{"formula": "amorphous multicomponent oxide with In, Ga and Zn cations in a mole ratio of 1:3:6", "case": "O atom (bonded to 2 Ga and 1 Zn; 3.31 Å from the defect) at an O vacancy (charge +2; the missing O was bonded to 1 Ga and 3 Zn; nearest metals Zn at 2.0 Å, Zn at 2.5 Å, Zn at 2.7 Å, Ga at 2.8 Å and Ga at 3.1 Å)", "xc": "HSE06 on r2SCAN geometries", "remark": "such values missed their lab check; a learned potential made the glass; includes a lasting rearrangement of the glass; the sign means little, as η is near 1", "¹⁷O QCC (C_Q) [MHz]": -5.96}
{"formula": "(312) twin interface in beta-tin", "xc": "r2SCAN", "remark": "r2SCAN puts another bulk phase lower; may depend on the cell's size", "r_min(Sn–Sn) [angstrom]": 2.92}
{"formula": "bare Mo(110)", "case": "ordered monolayer of the amine C4H11N (R-NH2 → RNH2*, R = butyl), 4.77 molecules per nm², 1 per cell", "xc": "r2SCAN+rVV10 on rev-vdW-DF2 geometries", "remark": "not checked against measurements", "SAM formation energy per molecule vs the unfunctionalized surface and gas-phase precursor (negative if exothermic) [eV]": -1.35, "work function of the unfunctionalized surface [eV]": 4.76}
{"formula": "non-crystalline SiO2 with 4.1 surface OH groups per square nanometer", "case": "reaction O-[C4H12NSi]* + HfCp(OMe)3 → O-Hf(C5H5)(OMe)2* + [C4H12NSi]OMe (HfCp(OMe)3 = (cyclopentadienyl)trimethoxohafnium) at a full inhibitor layer of bis(dimethylamino)dimethylsilane (bound by SiMe2(NMe2)2 + H* → SiC4H12N* + C2H7N; 2.1 per nm²), 1.45 nm² of surface per supercell", "xc": "ωB97M-V//r2SCAN+rVV10", "remark": "not checked against measurements; an unconfirmed saddle; one patch of a glass that a learned potential made; the slab has a lower form", "ΔE_TS (vs. separated reactants) [eV]": 0.61, "surface reaction barrier starting from the adsorbed state [eV]": 1.53}
{"formula": "C2H2 adsorbed on the Si-terminated C54 TiSi2(111) surface", "xc": "detailed balance with unit sticking on rev-vdW-DF2", "remark": "this method missed its lab check on binding energies", "base-10 logarithm of the desorption rate constant in s⁻¹ at 200 °C": -8.4, "base-10 logarithm of the desorption rate constant in s⁻¹ at 300 °C": -3.9, "base-10 logarithm of the desorption rate constant in s⁻¹ at 400 °C": -0.8}
{"formula": "wurtzite ZnO with Be on 4.17% of the cation sites", "case": "stress-free, one quasi-random Zn46Be2O48 cell, uniform polarization reversal through the layered hexagonal structure", "xc": "LDA", "remark": "the same calculation in r2SCAN+rVV10 missed its lab check; real films switch at far lower fields", "intrinsic coercive field from max. dE/dP along the path, forward switching [MV/cm]": 22.7, "backward intrinsic coercive field (maximum-slope estimate from the switching path) [MV/cm]": 22.6}
{"formula": "ZrO2", "sg": "P42/nmc, #137", "case": "Pd interstitial (Pd_{i}), Δμ_i = 0 for all elements, relative to the elemental phases", "xc": "HSE06", "remark": "a lower state may be missing; a hybrid suits this metal reservoir poorly; not checked against measurements", "formation energy for E_F in the middle of the band gap [eV]": 4.43, "thermodynamically stable charge state at E_F = E_VBM + E_g/2 [e]": 2, "formation energy at the VBM for charge state +4 [eV]": -5.41, "formation energy at the VBM for charge state +2 [eV]": -1.30, "formation energy at the VBM for charge state +1 [eV]": 1.71, "formation energy at the VBM for charge state 0 [eV]": 5.00}
{"formula": "diamond cubic Si", "sg": "Fd-3m, #227", "case": "Pt interstitial (Pt_{i}), charge +1, spin 1/2, about C2h symmetry, nucleus: Si with 4 Si at 2.32 to 2.36 Å, 2.32 Å from the atom with the most spin, mean of 2 alike", "xc": "HSE06", "remark": "probably depends on the cell's size; the isotropic part lacks core polarization", "eigenvalue of A(²⁹Si) closest to zero [MHz]": 3.01, "²⁹Si A-tensor principal component of second-largest magnitude [MHz]": 4.98, "²⁹Si A-tensor eigenvalue of greatest magnitude [MHz]": 5.61}
{"formula": "the reaction CH3CH2C(O)CHCCHC* → CH3CH2C(O)CHCCC* + H* on Ir(211)", "xc": "r2SCAN+rVV10//rev-vdW-DF2", "remark": "the same calculation in rev-vdW-DF2 missed its lab check", "activation energy from the adsorbed reactant [eV]": 1.11}
{"formula": "InGaZnO4 (R3m) with Ge on 11.1% of the Ga sites (1.4×10²¹ cm⁻³)", "case": "crystal with Ga and Zn in separate layers, periodic array of neutral dopants, at the undoped r2SCAN lattice, no spin-orbit coupling", "xc": "r2SCAN", "remark": "not checked against measurements", "Fermi level position above the conduction band edge of the undoped host in the rigid-band approximation (RBA) at the same electron count [eV]": 1.338, "DOS(E_F) of the pristine host under equivalent rigid-band electron doping [per eV per cm³]": 2.1e+21}
{"formula": "non-crystalline TiO2 with 4.1 surface OH groups per square nanometer", "case": "reaction MoOCl4 → MoOCl3* + Cl*, A = 1.46 nm², P = 10 Pa", "xc": "transition-state theory on HSE06-D3(BJ)//r2SCAN+rVV10", "remark": "r2SCAN+rVV10 missed its lab check on sticking probabilities; a lower path may exist; one patch of a glass that a learned potential made", "log10 of the rate constant from the adsorbed state in s⁻¹ at 250 °C": 7.0}
{"formula": "(001)-oriented freestanding β-Ga2O3 (C2/m) film 6 cation layers thick", "case": "2 HCl adsorbed per side per 37 Å², (2×1) surface unit cell, indices of the 12.2 × 3.0 × 5.8 Å bulk cell", "xc": "one-shot HSE06 on r2SCAN+rVV10 orbitals and geometries", "remark": "not checked against measurements; sensitive to the arrangement of H", "ΔIP vs. bare film (bulk VBM reference, mean of both surfaces) [eV]": -1.56}